Simulation summary

compound & case & theory & remark & log10 of the rate constant of the reverse reaction in s⁻¹ at 250 °C \\
\hline
clean W(110) & reaction HfCp(NMe2)3 → C11H22HfN3* + H* (by C-H scission; HfCp(NMe2)3 = (cyclopentadienyl)tris(dimethylamido)hafnium) at a full inhibitor layer of trimethylamine (bound by NMe3 → C3H8N* + ½ H2; 3.4 per nm²), at a gas pressure of 10 Pa, in a 1.48 nm² simulation cell & transition-state theory on optB88-vdW//r²SCAN+rVV10 & not checked against measurements; a product has no bond to the surface, and might desorb; the inhibitors move aside, over an unknown barrier; with estimated vibrations & 9.3 \\